Calculated properties

* substrate-free Hf₀.₅Zr₀.₅O₂ film 8 cation layers thick, cut parallel to the (1̄01) plane of the monoclinic P21/c crystal, interleaved Hf and Zr planes, top and bottom surfaces each with 3 HF adsorbed per 35 Å² cell: r2SCAN+rVV10 (remark: not checked against measurements) tensile (+) or compressive (−) surface stress along the cell's 5.21 Å axis 1.97 N/m, surface stress perpendicular to the 5.21 Å cell edge (tensile positive) -0.03 N/m, magnitude of the surface shear stress along the 5.21 Å cell edge 0.01 N/m